DFT results

| formula | space group | functional | remark | energy relative to the R-3m structure [meV/atom] |
|---|---|---|---|---|
| Na2O | P63mc | HSE06 | - | 13.59 |
| TaS2 | Pa-3 | SevenNet-l3i5 (machine-learned potential) | doubtful: it includes the strain energy of another functional's geometry | 387.2 |
| NaCl-type zinc selenide | - | LDA | doubtful: it includes the strain energy of another functional's geometry | 117.2 |
| Pt3Ag5 | Cmmm, No. 65 | HSE06 | doubtful: it includes the strain energy of another functional's geometry | 42.34 |